{"formula": "C2H8CaN2O4Te2", "sg": "P21/c, monoclinic", "case": "at 8 GPa", "xc": "HSE06 hybrid DFT", "conduction-band effective mass [m₀]": 1.50}
{"formula": "AgAuGa2Se4", "sg": "I-4, tetragonal", "case": "+1.5% uniaxial strain along [100]", "xc": "SG4", "energy difference ΔE with respect to the unstrained lattice [meV/atom]": 0.558, "σ_uniaxial (tensile > 0) [GPa]": 0.516}
{"formula": "Ga6AsSb5", "sg": "R3, rhombohedral", "xc": "GGA-PBEsol", "V/N [Å³ per atom]": 27.5}
{"formula": "NiIr5", "sg": "Cmmm, orthorhombic", "case": "-1% biaxial strain in the (001) plane", "xc": "r2SCAN meta-GGA", "DOS within ~0.2 eV of E_F [states/eV per atom]": 1.252, "energy difference ΔE with respect to the unstrained lattice [meV/atom]": 4.881, "average in-plane stress (tensile positive) [GPa]": -5.651}
{"formula": "Ga5As2Bi3", "sg": "I-4m2, tetragonal", "case": "on the lattice of Ga5As2Sb3", "xc": "HSE06 hybrid DFT", "calculated band-gap energy [eV]": 0.00}
{"formula": "double perovskite barium zinc tungstate", "xc": "GGA-PBEsol", "Poisson's ratio (Voigt–Reuss–Hill average)": 0.309, "longitudinal acoustic velocity (polycrystalline average) [km s⁻¹]": 5.394, "v_t (polycrystal) [km s⁻¹]": 2.836, "θ_D from elastic constants [K]": 399.2}
{"formula": "FePt4Zn", "sg": "P4/mmm, tetragonal", "xc": "DFT-LDA", "DOS within ~0.2 eV of E_F [states/eV per atom]": 0.670, "spin polarization near E_F [%]": -5.70, "maximum site-projected spin moment [μB]": 2.828}
{"formula": "Pb3ZnSe4", "sg": "P-43m", "xc": "DFT-LDA", "formation energy [eV/atom]": -0.27}
{"formula": "Hf2Ge", "sg": "I4/mcm, tetragonal", "case": "+1.5% uniaxial strain along [001], other dimensions held", "xc": "r2SCAN meta-GGA", "energy difference ΔE with respect to the unstrained lattice [meV/atom]": 3.539, "σ_uniaxial (tensile > 0) [GPa]": 3.882}
{"formula": "GaB4As3P2", "sg": "R3m, rhombohedral", "xc": "r2SCAN meta-GGA", "DOS within ~0.2 eV of E_F [states/eV per atom]": 0.093}
{"formula": "Pb3Mn5S8", "sg": "P3m1", "xc": "GGA-PBEsol", "remark": "not the ground state", "V/N [Å³ per atom]": 24.8}
{"formula": "Ag2In2STe3", "sg": "C2, monoclinic", "xc": "HSE06 hybrid DFT", "V/N [Å³ per atom]": 31.6}
{"formula": "TaCoNi2", "sg": "Amm2, orthorhombic", "case": "+1.5% biaxial strain in the (001) plane", "xc": "r2SCAN meta-GGA", "reflectance (589 nm) [%]": 60.16, "real refractive index (589 nm)": 4.764, "imaginary part of the refractive index at 589 nm": 3.822, "real refractive index (193 nm)": 1.197, "imaginary part of the refractive index at 193 nm": 2.489}
{"formula": "MgLu2B6", "sg": "P63/mmc, hexagonal", "xc": "rev-vdW-DF2", "remark": "doubtful: it includes the strain energy of another functional's geometry", "E_rel (reference: P6/mmm ordering, 67% unlike pairs) [meV/atom]": 21.00}
{"formula": "triclinic CaGe2O5", "case": "+2% biaxial strain in the (010) plane", "xc": "r2SCAN meta-GGA", "energy difference ΔE with respect to the unstrained lattice [meV/atom]": 7.527, "average in-plane stress (tensile positive) [GPa]": 5.536}
{"formula": "HfZrMn4", "sg": "F-43m, cubic", "case": "spins tetrahedral", "xc": "GGA-PBEsol", "magnetization M [μB per atom]": 0.00}